First-principles data

Calculations on an O atom (bonded to 2 In, 1 Ga and 1 Zn; 3.25 Å from the defect) at interstitial H (charge -1; as a hydroxyl; nearest metals Zn at 2.3 Å, Ga at 2.3 Å, Ga at 2.5 Å, Ga at 2.6 Å and Zn at 2.9 Å) in InGaZnO4 in the amorphous phase with HSE06 on r2SCAN geometries (remark: such values missed their lab check; a learned potential made the glass; it may ionize in a larger cell; metals trap two of the electrons, and in HSE06 such forms are almost never as stable as charge +1) yield a ¹⁷O NMR quadrupolar coupling parameter C_Q of 2.01 MHz.